Si₂N₂O in #36 (sinoite structure (lattice parameters c < b < a), tension along [001] under uniaxial stress) was studied in r²SCAN, where its bond distance r_Si–N (bond with the largest elongation, ε_tensile = 0%) equals 1.720 Å, its bond distance r_Si–N (bond with the largest elongation, ε_tensile = 1%) equals 1.727 Å, its bond distance r_Si–N (bond with the largest elongation, ε_tensile = 2.5%) equals 1.737 Å, its bond distance r_Si–N (bond with the largest elongation, ε_tensile = 5%) equals 1.758 Å, its bond distance r_Si–N (bond with the largest elongation, ε_tensile = 7.5%) equals 1.783 Å and its bond distance r_Si–N (bond with the largest elongation, ε_tensile = 10%) equals 1.813 Å.